r2SCAN gives orthorhombic Nd$_{3}$NiGa$_{10}$ [Pmmm] a mean atoms-in-molecules (AIM) charge on Nd of 1.45 e, a mean atoms-in-molecules (AIM) charge on Ni of -0.58 e and a mean atoms-in-molecules (AIM) charge on Ga of -0.38 e.